Q: What does rev-vdW-DF2 give for AlB3N3As (space group Pm)?
A: The average DOS within approximately ±0.2 eV of the Fermi level is 0.152 states/eV per atom.

Task: estimate the HSE result for Y2PdZn (space group P4/mmm, #123).
Answer: V/N 22 Å3/atom